Calculated properties

Task: estimate the GGA-PBEsol result for ScAgZnAl (#216) (+3% biaxial strain parallel to (001)) (remark: doubtful: the average over energy may be far from the value at the Fermi level itself, and can even change the other way).
Answer: density of states within about 0.2 eV of the Fermi level 0.327 states/eV per atom

Task: estimate the HSE06 result for Y3Rh2Ag (#123) (+0.75% biaxial strain parallel to (001)) (remark: doubtful).
Answer: density of states within about 0.2 eV of the Fermi level 0.713 states/eV per atom and energy relative to the unstrained cell 1.323 meV/atom

Q: What does rSCAN give for WC-type zirconium monotelluride (+2.4% biaxial strain parallel to (10-10))?
A: The density of states within about 0.2 eV of the Fermi level is 0.131 states/eV per atom, the energy relative to the unstrained cell is 14.81 meV/atom and the mean in-plane stress, positive in tension is 4.133 GPa.

Task: estimate the LDA result for tantalum disulfide (#166) (-0.8% biaxial strain parallel to (0001)).
Answer: density of states within about 0.2 eV of the Fermi level 0.454 states/eV per atom, mean Fermi velocity 5.647 10⁵ m/s, energy relative to the unstrained cell 1.706 meV/atom and mean in-plane stress, positive in tension -1.728 GPa